First-principles data

When the (Sb_{Si}–Zn_{Si}) defect complex in c-silicon (charge 0, spin 1/2, about Cs symmetry, nucleus: Si with 4 Si at 2.36 to 2.37 Å, 2.36 Å from the atom with the most spin, mean of 2 alike) is calculated with PBEsol on HSE06 geometries (remark: probably depends on the cell's size), the atomic spin population (Voronoi partitioning) is 0.029 electrons.